Calculated properties

PBE predicts that Al2W3O12 (Pbcn) (remark: the highest of several in any direction) has a LO phonon frequency at Γ of 1018 1/cm.
revPBE+D3 predicts that cesium hafnium fluoride (Cs2HfF6) (P-3m1, No. 164) (remark: the highest of several in any direction) has a LO phonon frequency at Γ of 501 1/cm.